DFT results

GGA-PBEsol run on LaAlSi₂ (P-3m1) finished: formation enthalpy = -0.55 eV per atom
SevenNet-l3i5 (machine-learned potential) run on Sc₄AuGa₃ (P4/mmm) finished: formation enthalpy = -0.68 eV per atom